cubic Laves phase uranium dialuminide, +2.4% strain applied along the [001] axis by WC → net magnetic moment 0.8 μB per atom